DFT results

Formula & Case & Functional & Remark & Estimated final outward KE of escaped Cl$_3$Si following a recoil of 4.271 eV [eV] & Estimated final outward KE of escaped Cl$_3$Si following a recoil of 4.506 eV [eV] & Estimated final outward KE of escaped Cl$_3$Si following a recoil of 5.015 eV [eV] & Estimated final outward KE of escaped Cl$_3$Si following a recoil of 5.582 eV [eV] & Estimated final outward KE of escaped Cl$_3$Si following a recoil of 6.107 eV [eV] & Estimated final outward KE of escaped Cl$_3$Si following a recoil of 6.443 eV [eV] \\
\hline
HCl-modified H-Si(111) (originally one H on each top Si, 3.5 HCl/nm² added) & recoil ejection of Cl from the surface, primary knock-on atom Cl in the topmost position, 1 Cl–Si bond to the slab, directed along the normal toward vacuum, 1.15 nm² cell, 0 K & r²SCAN molecular dynamics & not checked against measurements & 0.13 & 0.26 & 0.42 & 0.48 & 0.61 & 0.37 \\